Computed values

HSE06 ΔSCF on r2SCAN+rVV10 geometries run on bare MgO(100), surface Mg atom (bonded to 5 O, and to N of the adsorbate; 0.1 Å above the adsorbate-free surface's top heavy atom) beside intact adsorbed NH3, coverage 0.71 per nm² (remark: its calibration, in a metal, may not carry over) finished: Mg 2p3/2 core ionization energy (relative to the vacuum level of the surface with no adsorbate, calibrated using one experimental peak) = 53.60 eV